Computed values

RbAs (Cmcm, No. 63); GGA-PBEsol; density of states within about 0.2 eV of the Fermi energy 0.372 states/eV per atom
LaPdP (P63/mmc); WC; density of states within about 0.2 eV of the Fermi energy 0.334 states/eV per atom
Na$_2$Ga$_2$STe$_3$ (P3m1, No. 156); PBEsol+D3(BJ); density of states within about 0.2 eV of the Fermi energy 0.935 states/eV per atom
TiVInC (P6$_3$mc, No. 186); HSE; density of states within about 0.2 eV of the Fermi energy 0.327 states/eV per atom
YHfAg$_4$ (Cmmm, No. 65); GGA-PBEsol; density of states within about 0.2 eV of the Fermi energy 0.358 states/eV per atom; Voigt–Reuss–Hill shear modulus 41.14 GPa; Hill Young's modulus E$_H$ 109.9 GPa; orientationally averaged unscreened plasma frequency 3.118 eV; direction-averaged resistivity scaling figure of merit (ρ$_{0λ}$) 26.18 10⁻¹⁶ Ω m²; polycrystalline Poisson's ratio ν (Hill average) 0.336
NbPt2Ge3 (Pm); MS-PBEl; density of states within about 0.2 eV of the Fermi energy 0.403 states/eV per atom
MoPdNi$_2$Ge$_2$ (P4mm, No. 99); GGA-PBEsol; density of states within about 0.2 eV of the Fermi energy 0.846 states/eV per atom; Voigt–Reuss–Hill shear modulus 63.31 GPa; Hill Young's modulus E$_H$ 172.0 GPa; elastic constant C$_{11}$ 248.7 GPa; elastic constant C$_{12}$ 174.8 GPa; elastic constant C$_{13}$ 167.1 GPa
Ag$_2$Al (P2$_1$/m, No. 11); r²SCAN; density of states within about 0.2 eV of the Fermi energy 0.256 states/eV per atom
TiWMoSi$_6$ (Fmm2, No. 42); r2SCAN+SOC; density of states within about 0.2 eV of the Fermi energy 0.296 states/eV per atom
La$_2$AuNi$_2$ (Immm, No. 71); r²SCAN; density of states within about 0.2 eV of the Fermi energy 0.777 states/eV per atom; orientationally averaged unscreened plasma frequency 3.630 eV; direction-averaged resistivity scaling figure of merit (ρ$_{0λ}$) 15.82 10⁻¹⁶ Ω m²
TaRuCoCu (F-43m, No. 216); DFT-LDA; density of states within about 0.2 eV of the Fermi energy 1.230 states/eV per atom; average v$_F$ 2.277 10⁵ m/s
fluorite-type PtSn$_2$; GGA-PBEsol; density of states within about 0.2 eV of the Fermi energy 0.348 states/eV per atom; average v$_F$ 8.784 10⁵ m/s
BaRu2O6 (P-31m); revTPSS; density of states within about 0.2 eV of the Fermi energy 0.596 states/eV per atom
Sc$_2$HfN$_3$ (P-3m1, No. 164); mTASK; density of states within about 0.2 eV of the Fermi energy 0.156 states/eV per atom
Y$_2$PtAl$_3$ (R-3m, No. 166); r²SCAN; density of states within about 0.2 eV of the Fermi energy 0.557 states/eV per atom; orientationally averaged unscreened plasma frequency 4.120 eV; ħω_p,ab 3.931 eV; c-axis Drude plasma frequency 4.474 eV; direction-averaged resistivity scaling figure of merit (ρ$_{0λ}$) 15.71 10⁻¹⁶ Ω m²; product of resistivity and electron mean free path in the ab plane 17.40 10⁻¹⁶ Ω m²
Ti$_2$VSi$_3$ (Amm2, No. 38), at 4 GPa; GGA-PBEsol; density of states within about 0.2 eV of the Fermi energy 0.628 states/eV per atom
Ni$_7$Ge (Fm-3m, No. 225); WC; density of states within about 0.2 eV of the Fermi energy 1.326 states/eV per atom; near-E$_F$ spin polarization -61.57 %; maximum site-projected spin moment 0.536 μ_B
CaYIr$_4$ (F-43m, No. 216), +2% biaxial strain in the (001) plane; HSE; density of states within about 0.2 eV of the Fermi energy 0.681 states/eV per atom; E(ε) − E(0) 11.56 meV per atom; average in-plane stress (tensile positive) 5.149 GPa
MgHfAu$_2$ (Fm-3m, No. 225); optB88-vdW; density of states within about 0.2 eV of the Fermi energy 0.496 states/eV per atom; average v$_F$ 6.510 10⁵ m/s
LaMgGa2Al (I-4m2); r2SCAN+D3(BJ); density of states within about 0.2 eV of the Fermi energy 0.447 states/eV per atom
Pd$_2$Fe$_7$ (P-31m, No. 162), on the lattice of Co2Fe7; r²SCAN; density of states within about 0.2 eV of the Fermi energy 0.649 states/eV per atom; near-E$_F$ spin polarization -57.82 %; maximum site-projected spin moment 2.674 μ_B
TaCo$_2$P$_2$ (P-3m1, No. 164); r²SCAN; density of states within about 0.2 eV of the Fermi energy 0.506 states/eV per atom; orientationally averaged unscreened plasma frequency 4.276 eV; ħω_p,ab 4.000 eV; c-axis Drude plasma frequency 4.779 eV; direction-averaged resistivity scaling figure of merit (ρ$_{0λ}$) 12.44 10⁻¹⁶ Ω m²; product of resistivity and electron mean free path in the ab plane 13.67 10⁻¹⁶ Ω m²
Cu$_7$Ge (Fm-3m, No. 225), +1.5% shear strain between [110] and [001]; AM05; density of states within about 0.2 eV of the Fermi energy 0.264 states/eV per atom; E(ε) − E(0) 0.962 meV per atom; τ$_{shear}$ 1.680 GPa
Y$_2$N (R-3m, No. 166); r²SCAN; density of states within about 0.2 eV of the Fermi energy 0.651 states/eV per atom; average v$_F$ 3.467 10⁵ m/s
Ni$_2$CuAl (I4/mmm, No. 139); WC; density of states within about 0.2 eV of the Fermi energy 0.328 states/eV per atom; average v$_F$ 6.707 10⁵ m/s; relative energy E$_{rel}$ (reference: P4/mmm structure) 12.27 meV per atom
Ta$_2$MoWC$_3$ (R3m, No. 160); SCAN; density of states within about 0.2 eV of the Fermi energy 0.452 states/eV per atom
TiNbRu$_2$ (P4/mmm, No. 123); HSE; density of states within about 0.2 eV of the Fermi energy 0.533 states/eV per atom; average v$_F$ 4.839 10⁵ m/s; Voigt–Reuss–Hill shear modulus 108.7 GPa; Hill Young's modulus E$_H$ 285.5 GPa; elastic constant C$_{11}$ 389.6 GPa; elastic constant C$_{12}$ 197.0 GPa
CaScSb (P4/nmm, No. 129); HSE; density of states within about 0.2 eV of the Fermi energy 0.291 states/eV per atom; Voigt–Reuss–Hill shear modulus 36.68 GPa; Hill Young's modulus E$_H$ 89.20 GPa; elastic constant C$_{11}$ 93.51 GPa; elastic constant C$_{12}$ 38.51 GPa; elastic constant C$_{13}$ 25.63 GPa
Rh$_2$Co$_3$Ni (C2/m, No. 12); AM05; density of states within about 0.2 eV of the Fermi energy 1.379 states/eV per atom; near-E$_F$ spin polarization -26.23 %; maximum site-projected spin moment 1.822 μ_B
HfCo$_3$B (Pm-3m, No. 221); HISS (remark: doubtful: the average over energy may be far from the value at the Fermi level itself, and can even change the other way); density of states within about 0.2 eV of the Fermi energy 0.090 states/eV per atom
SrAu$_2$ZnSn (I-4m2, No. 119); r²SCAN; density of states within about 0.2 eV of the Fermi energy 0.464 states/eV per atom; orientationally averaged unscreened plasma frequency 5.449 eV; ħω_p,ab 5.786 eV; c-axis Drude plasma frequency 4.704 eV; direction-averaged resistivity scaling figure of merit (ρ$_{0λ}$) 13.55 10⁻¹⁶ Ω m²; product of resistivity and electron mean free path in the ab plane 11.55 10⁻¹⁶ Ω m²
Ba3CaMg2 (P4/mmm); DFT-LDA; density of states within about 0.2 eV of the Fermi energy 1.115 states/eV per atom